Computed values

Crystal, Symmetry, System, Functional, Result
ordered YAgSe1.5S0.5, "Cm, no. 8", at 4 GPa, r2SCAN+D3(BJ), "relative permittivity εr (electronic contribution, averaged over directions) 7.447; n∞ (orientational average) 2.729"
lanthanum palladium tin arsenide La2Pd2SnAs, "P-6m2, no. 187", -, PET-OMAD-S (machine-learned potential), enthalpy of formation -1.07 eV atom⁻¹